- (100)-oriented intermetallic Hf2CoSn surface [P2_1/m], t_film = 5.4 Å: DFT-r2SCAN average nearest-neighbor distance 2.584 Å, height difference between the highest and lowest nuclei in the film 4.503 Å, shortest nearest-neighbor distance 2.511 Å
- MgSc4C2S [P-6m2], (11-20) surface, 5.0 Å film: DFT-PBEsol work function Φ 3.1 eV
- intermetallic Au3Cu2 [I4/mmm], Li_{Cu}, substitution level 1/10: HISS density of states N(E) averaged over approximately E_F ± 0.4 eV 0.193 states/eV per atom
- intermetallic Mo2IrPt5 [Amm2]: DFT-r2SCAN average distance from Pt to its 12 nearest neighbors 2.782 Å
- lithium silver lutetium telluride (Li3AgLu4Te8) [P-3m1]: SCAN+rVV10 electron band mass 0.43 m₀
- barium gold silicide (BaAu2Si) [I4_1/amd], (110)-oriented surface, t_film = 3.8 Å: DFT-HSE06 ionization potential (IP) 3.6 eV
- Nb6SnS8 [P-3]: vdW-DF3-opt2 density of states N(E) averaged over approximately E_F ± 0.4 eV 0.343 states/eV per atom
- cobalt palladium silicide (CoPdSi) [P4/nmm], (100)-oriented surface, t_film = 14.0 Å: r2SCAN+rVV10 work function Φ 4.7 eV